Computed values

r2SCAN predicts that interstitial Sc in amorphous Si₂N₂O (charge +3, mean over cells' lowest sites) (remark: this method missed its lab check; a learned potential made the glass; the guest binds to a flaw of the glass in some cells) has a separation of the scandium atom from its closest neighbor of 1.93 angstrom. r2SCAN gives interstitial Sc in a-SiN:H with 20 at.% H (charge +2, mean over cells' lowest sites) (remark: this method missed its lab check; the glass is a bond-switching model; the guest binds to a flaw of the glass in some cells) a separation of the scandium atom from its closest neighbor of 2.14 angstrom.